Simulation summary

CaNi$_{2}$(PO$_{4}$)$_{2}$ (C2/c) was studied in r2SCAN+U, where its Pugh's ductility index (B/G) equals 2.46, its longitudinal wave speed c$_{L}$ equals 5.77 km s⁻¹, its transverse speed of sound equals 2.96 km s⁻¹, its average speed of sound equals 3.32 km s⁻¹, its T$_{Debye}$ equals 434 K and its κ$_{min}$ equals 1.3 W/(m·K). Ba3Cu2Zn2Sb4 (P-3m1) was studied in HSE06, where its calculated electronic band gap equals 0.0 eV. C$_{25}$H$_{31}$O$_{2}$Rh (P1) was studied in r2SCAN+rVV10, where its ΔH$_{f}$ equals -0.1 eV per atom. Within r2SCAN, Nb$_{6}$VRh (I4/mmm) is found to have a product of resistivity and electron mean free path along the least favourable axis of 20.2 ×10⁻¹⁶ Ω m². Within r2SCAN, CuMg$_{3}$O$_{4}$ (Pm$\bar{3}$m) is found to have a modulus of rigidity of 110 GPa, a Young's modulus of elasticity of 274 GPa, a lateral contraction ratio ν of 0.24, a theoretical density of 4.50 g/cc, a B of 175 GPa and a universal anisotropic index of 0.23. ZnSb2H4F16 (P-1) was studied in r2SCAN+rVV10, where its energy above the convex hull equals 0.0 meV atom⁻¹, its atomization energy per atom equals 3.58 eV per atom, its theoretical density equals 3.92 g/cc and its formation enthalpy with spin-orbit coupling equals -2.236 eV per atom. Within r2SCAN+rVV10, Ba$_{2}$GaSnSe$_{5}$ (Cmc2$_{1}$) is found to have a cell volume per atom of 29 Å³ per atom. Within r2SCAN+rVV10 shifted to the HSE06 gap, AgSb2 (P21/c) is found to have a n (λ = 589 nm, E at 16° to c) of 4.20, a refractive index n at 38° from [100] (λ = 589 nm) of 4.61 and an index of refraction for b-polarized light (589 nm) of 4.94. SbAs2P (R3m) was studied in HSE06, where its calculated electronic band gap equals 0.0 eV. Within r2SCAN+rVV10, Cs$_{2}$ScBr$_{5}$ (I4mm) is found to have a ΔH$_{f}$ of -2.0 eV per atom. Within r2SCAN, FeCo2Ir (P4/mmm) is found to have a N(E$_{F}$) with SOC of 0.66 per eV per atom and a cohesive energy per atom with spin-orbit coupling (SOC) of 5.14 eV per atom. Within r2SCAN, TaFe$_{4}$ (I4/m) is found to have an electric field gradient V$_{zz}$ at Ta of 3.09 ×10²¹ V/m², a tantalum electric field gradient (EFG) asymmetry parameter of 0.00, a magnitude of the Ta quadrupole coupling constant of 237 MHz, a highest ν$_{NQR}$(Ta) of 50.8 MHz, an electric field gradient V$_{zz}$ at Fe of 0.58 ×10²¹ V/m² and an iron electric field gradient (EFG) asymmetry parameter of 0.21.